Computed values

1. tetragonal YCu2GeSi (I4mm): PET-OMat-S (machine-learned potential) cell volume per atom 16.4 A^3/atom
2. tetragonal NbAu3 (P4/mmm): HISS density of states within about 0.2 eV of the Fermi energy 0.436 states/eV per atom, average band velocity magnitude at EF 7.804 10⁵ m/s, Hill shear modulus 48.72 GPa, modulus of elasticity (Hill average) 133.4 GPa, elastic constant C11 235.3 GPa, elastic constant C12 123.5 GPa
3. Cd4Zn3S6Se (R3m), at 4 GPa: r²SCAN calculated energy band gap 1.32 eV
4. orthorhombic MgRuGa (Pmmm), +0.8% biaxial strain in the (100) plane: r²SCAN density of states within about 0.2 eV of the Fermi energy 0.607 states/eV per atom, average band velocity magnitude at EF 4.485 10⁵ m/s, E(ε) − E(0) 1.283 meV per atom, average of the two in-plane principal stresses (tension taken as positive) 1.066 GPa
5. tetragonal ordered Cd0.5Hg0.5S (I-42d): Stillinger-Weber (force field) cell volume per atom 25.0 A^3/atom
6. tetragonal ZrSc3Fe2Pd2 (I4mm): OFR2 cell volume per atom 16.3 A^3/atom
7. monoclinic Ba2Nb2O7 (C2/m), at 16 GPa: r2SCANh calculated minimum direct band gap 3.936 eV
8. tetragonal Ag4Sc (I4/m): PET-MAD-S 1.6 (machine-learned potential) enthalpy of formation -0.19 eV atom⁻¹
9. orthorhombic PbGe2 (Imm2): GGA-PBEsol cell volume per atom 28.4 A^3/atom
10. tetragonal YNi2Al (P4/mmm), on the lattice of ScNi2Al: HSEsol+SOC calculated energy band gap 0.00 eV
11. rhombohedral Ta2Mo2C3 (R3m): GGA-PBEsol electron-phonon resistivity at 300 K 43.0 uOhm cm
12. tetragonal Pd4Zn2InSn (P4/mmm): GAM density of states within about 0.2 eV of the Fermi energy 0.364 states/eV per atom
13. tetragonal Mg4ZrAg (P4/mmm): SCAN+rVV10 density of states within about 0.2 eV of the Fermi energy 0.501 states/eV per atom
14. tetragonal W2B (I4/mcm), +3% uniaxial strain along [100]: PET-OMAD-S (machine-learned potential) frequency of the lowest Γ-point optical mode (negative values denote imaginary frequencies) 14.13 cm⁻¹
15. hexagonal PtZn2Si (P63/mmc): HSE cell volume per atom 15.1 A^3/atom
16. monoclinic Pb5CdS6 (C2/m): SCAN+rVV10 calculated minimum direct band gap 1.143 eV
17. PdAl2 (Fm-3m): GGA-PBEsol frequency of the lowest Γ-point optical mode (negative values denote imaginary frequencies) 242.5 cm⁻¹
18. orthorhombic Ru3PtAl4 (Pmmm): r²SCAN (remark: without LO-TO splitting) highest-frequency Γ mode without LO–TO splitting 355 cm⁻¹
19. In4SOTe4 (Imm2): MACE-MPA-0+D3(BJ) (machine-learned potential) cell volume per atom 38.4 A^3/atom
20. hexagonal CaZnOTe (P63mc): PET-OMAD-S (machine-learned potential) Hill shear modulus 30.14 GPa, modulus of elasticity (Hill average) 77.01 GPa, elastic constant C11 111.6 GPa, elastic constant C12 47.55 GPa, elastic constant C13 30.27 GPa, elastic constant C33 87.57 GPa
21. ferroelectric LiNbO3 (R3c), -1.2% uniaxial strain along [0001]: PET-OMat-S (machine-learned potential) E(ε) − E(0) 0.878 meV per atom, uniaxial stress (tension positive) -2.112 GPa
22. Ba2HgIn (Fm-3m): HSE enthalpy of formation -0.50 eV atom⁻¹
23. hexagonal LaFI2 (P63/mmc): rVV10 frequency of the lowest Γ-point optical mode (negative values denote imaginary frequencies) 17.68 cm⁻¹
24. tetragonal ordered Mg0.5Cd0.5SnBi2 (I-4): SevenNet-l3i5 (machine-learned potential) cell volume per atom 39.8 A^3/atom